Q: What does CCSD(T)//ωB97X-D3(BJ) give for the gas-phase dissociative electron attachment e⁻ + Ag(PH3) → Ag⁻ + PH3 (remark: not checked against measurements)?
A: The 0 K thermochemical limit for the reaction is -1.10 eV.

Q: What does PBE0-D3(BJ)//ωB97X-D3(BJ) give for the gas-phase dissociative ionization e⁻ + Rh(acac)(C4H6) → Rh(acac)⁺ + 1,3-C4H6 + 2 e⁻ (acac: acetylacetonato, ligand: butadiene) (remark: not checked against measurements)?
A: The 0 K thermochemical limit for the reaction is 9.94 eV.

Q: What does ωB97M-V//ωB97X-D3(BJ) give for the gas-phase dissociative ionization e⁻ + AlMe3(PMe3) → AlMe3 + PMe3⁺ + 2 e⁻ (remark: not checked against measurements)?
A: The 0 K thermochemical limit for the reaction is 8.66 eV.

Task: estimate the PBE0-D3(BJ)//ωB97X-D3(BJ) result for dissociative electron attachment to gas-phase Sn(NH₂)₂ forming NH₂⁻ and Sn(NH₂) (remark: not checked against measurements).
Answer: 0 K thermochemical limit for the reaction 2.58 eV

Q: What does B2GP-PLYP-D3(BJ)//ωB97X-D3(BJ) give for the gas-phase dissociative ionization e⁻ + PH(NH2) → P(NH2) + H⁺ + 2 e⁻ (remark: not checked against measurements; a structure keeps a stray imaginary mode; a ground state's spin is unsure)?
A: The 0 K thermochemical limit for the reaction is 16.73 eV.

Task: estimate the CCSD(T)//ωB97X-D3(BJ) result for F atom elimination from CuFCl upon gas-phase electron capture to leave the CuCl⁻ anion (remark: not checked against measurements).
Answer: 0 K thermochemical limit for the reaction 2.02 eV

Q: What does B2GP-PLYP-D3(BJ)//ωB97X-D3(BJ) give for the gas-phase ion-pair formation e⁻ + GeF2I2 → GeFI2⁺ + F⁻ + e⁻ (remark: not checked against measurements)?
A: The 0 K thermochemical limit for the reaction is 9.59 eV.

Q: What does CCSD(T)//ωB97X-D3(BJ) give for the gas-phase dissociative electron attachment e⁻ + TiH2F2 → TiH2F + F⁻ (remark: not checked against measurements)?
A: The 0 K thermochemical limit for the reaction is 2.85 eV.

Task: estimate the PBE0-D3(BJ)//ωB97X-D3(BJ) result for the gas-phase ion-pair formation e⁻ + CrOBr → CrBr⁺ + O⁻ + e⁻ (remark: not checked against measurements).
Answer: 0 K thermochemical limit for the reaction 11.48 eV

Task: estimate the ωB97M-V//ωB97X-D3(BJ) result for the gas-phase dissociative electron attachment e⁻ + MoO2Cl(OtBu) → MoOCl(OtBu) + O⁻ (remark: not checked against measurements).
Answer: 0 K thermochemical limit for the reaction 4.60 eV

Q: What does B2GP-PLYP-D3(BJ)//ωB97X-D3(BJ) give for the gas-phase DI channel e⁻ + MoF(OH) → 2e⁻ + Mo(OH)⁺ + F (remark: not checked against measurements)?
A: The 0 K thermochemical limit for the reaction is 12.89 eV.

Task: estimate the B2GP-PLYP-D3(BJ)//ωB97X-D3(BJ) result for the gas-phase dissociative ionization e⁻ + Fe(CO)3(SMe2) → Fe(CO)2(SMe2)⁺ + CO + 2 e⁻ (remark: not checked against measurements; a ground state's spin is unsure; spin-contaminated).
Answer: 0 K thermochemical limit for the reaction 7.53 eV

Q: What does CCSD(T)//ωB97X-D3(BJ) give for the gas-phase ion-pair formation e⁻ + NCl → N⁺ + Cl⁻ + e⁻ (remark: not checked against measurements)?
A: The 0 K thermochemical limit for the reaction is 13.59 eV.

Q: What does PBE0-D3(BJ)//ωB97X-D3(BJ) give for the gas-phase dissociative ionization e⁻ + NbI3 → NbI2⁺ + I + 2 e⁻ (remark: not checked against measurements; includes a large, rough spin-orbit shift)?
A: The 0 K thermochemical limit for the reaction is 10.60 eV.

Task: estimate the CCSD(T)//ωB97X-D3(BJ) result for the gas-phase dissociative electron attachment e⁻ + AlCp → Al⁻ + Cp (remark: not checked against measurements).
Answer: 0 K thermochemical limit for the reaction 3.58 eV

Task: estimate the ωB97M-V//ωB97X-D3(BJ) result for Cl atom elimination from CHClBrI upon gas-phase electron capture to leave the CHBrI⁻ anion (remark: not checked against measurements).
Answer: 0 K thermochemical limit for the reaction 1.38 eV